{"formula": "PtAgCu3", "sg": "R3m", "xc": "r2SCAN+SOC", "density of states within about 0.4 eV of the Fermi level [states/eV per atom]": 0.347}
{"formula": "LiC", "sg": "Immm", "case": "Ga substituting for C, 1 in 16", "xc": "revPBE", "calculated widest gap near the Fermi level [eV]": 1.024, "calculated gap between filled and empty levels [eV]": 0.740}
{"formula": "Al3As2Ga3Sb4", "sg": "P1", "case": "Cd replacing Al (next to 2 As and 2 Sb), sublattice concentration 1/6", "xc": "vdW-DF", "calculated gap between filled and empty levels [eV]": 0.000}
{"formula": "C2PbSi", "sg": "P3m1", "xc": "MACE-MPA-0 (machine-learned potential)", "volume [Å³ per atom]": 14.6}